CsLi2Br3 [P-4m2] | PBEsol (remark: doubtful) | harmonic mean of the directional hole effective masses: 1.500 m_0
Cs2PbTe2 [Ibam], (001) plane strained biaxially by +2.4% | r²SCAN | computed E_gap: 1.93 eV
MgCdZn4O6 [P3m1] | SevenNet-l3i5 (machine-learned potential) | minimum optical phonon frequency ω_min at the Γ point (imaginary modes negative): 37.14 cm^-1
C32H34N2O2S2 [P-1] | HSE06+D3(BJ) | computed E_gap: 1.20 eV
NiZn2In [P63/mmc] | LDA (remark: doubtful: it includes the strain energy of another functional's geometry) | ΔHf: -0.08 eV per atom
B2 PdCu [Pm-3m] | AM05 | density of electronic states g(E) within roughly 0.2 eV on either side of the Fermi level: 0.983 states/eV per atom | average electron speed at the Fermi level: 3.144 10⁵ m/s | G_Hill: 56.00 GPa | Young's modulus (Voigt–Reuss–Hill average): 152.9 GPa | c11: 213.4 GPa | c12: 176.9 GPa
BaCdZn2 [R3m] | r²SCAN | cell volume per atom: 26.9 Å³ per atom
LiFeSe2 [P63mc] | SevenNet-0 (machine-learned potential) | minimum optical phonon frequency ω_min at the Γ point (imaginary modes negative): 37.75 cm^-1
TiSnSSe3 [Cm], +2% biaxial strain in the (100) plane | HSE06+D3(BJ) | computed E_gap: 0.00 eV
WCo [Pm-3m] | TPSS (remark: not the ground state) | total magnetic moment per atom: 1.00 μB per atom
SbNiCl6 [R-3], at p = 3 GPa | HSE06 | largest on-site spin moment: 1.583 μ_B
half-Heusler YNiBi, (001)-plane biaxial strain: +2%, cell clamped out of plane | optB88-vdW | computed minimum direct band gap: 0.242 eV
Ti2Pd2GaSb [Ama2] | PET-OMat-S (machine-learned potential) | ΔHf: -0.58 eV per atom
Zr3S5Se [P3m1] | HSE06+D3(BJ) | computed minimum direct band gap: 1.675 eV
Sc4Te3Se [Cmmm], -1.2% uniaxial strain parallel to [100] | PET-MAD-S 1.6 (machine-learned potential) | strain energy Es: 0.779 meV atom⁻¹ | axial stress under uniaxial loading (tensile positive): -0.861 GPa
Ag3O2 [R-3m] | PBEsol | D_calc: 7.412 g/cm³ | average nearest-neighbor distance ⟨dNN⟩: 2.013 Å | unit cell dimension a: 6.425 Å | c-axis length: 6.686 Å | mean distance between the silver site and the 2 closest atoms: 2.013 Å
Cs2KTiF6 [Fm-3m], -1.5% biaxial strain in the (111) plane | PBEsol | DOS spin polarization near EF: 100 % | largest on-site spin moment: 0.798 μ_B | mean in-plane normal stress in the tension-positive convention: -0.716 GPa
HfZrTi2O8 [P-42m] | PBEsol | computed E_gap: 2.37 eV
RbFeI3 [P6_3/mmc], ↑↑↓↓ | MS1 | computed E_gap: 0.93 eV
Sb2Ga2SSe5 [P-3m1], -0.5% uniaxial strain parallel to [11-20] | r2SCAN+D3(BJ) | strain averaged over the two transverse directions: 0.131 %
BaSr3S4 [P4/mmm] | RS-DDH | computed E_gap: 3.65 eV
Cs4WO5 [I4] | r²SCAN | cell volume per atom: 23.4 Å³ per atom
BiSbTe2O7 [C2/c] | PBEsol | harmonic mean of the directional hole effective masses: 1.410 m_0 | configurational energy (C2 ordering taken as zero): 5.134 meV atom⁻¹
Mg2AlO4 [I4/mmm] | SevenNet-l3i5 (machine-learned potential) | minimum optical phonon frequency ω_min at the Γ point (imaginary modes negative): -186.7 cm^-1
GeClBr [C2/m] | GLLB-SC | computed E_gap: 4.10 eV
LaFe2AlO6 [P4/mmm] | PBEsol | density of electronic states g(E) within roughly 0.2 eV on either side of the Fermi level: 0.421 states/eV per atom | DOS spin polarization near EF: -44.13 % | largest on-site spin moment: 2.408 μ_B
CaRh3Si2 [P6/mmm] | PET-MAD-S 1.6 (machine-learned potential) | cell volume per atom: 16.1 Å³ per atom
NiBiNO [P4/nmm], at p = 12 GPa | HSE06 | computed E_gap: 0.00 eV
RbFeO6I [P312] | MACE-MPA-0 (machine-learned potential) | minimum optical phonon frequency ω_min at the Γ point (imaginary modes negative): 49.44 cm^-1
La3Ni2 [I4/mmm] | HSE06 | computed E_gap: 0.00 eV
Sc2GaSb [Cmcm], -3.6% uniaxial strain parallel to [001] | r²SCAN (remark: doubtful: the k-mesh, or the interpolation on it, may be too coarse) | shortest Sc nearest-neighbour distance: 2.849 Å
Sr3RuFe2O9 [P-3m1], (11-20) plane strained biaxially by -1% | r²SCAN | computed E_gap: 0.00 eV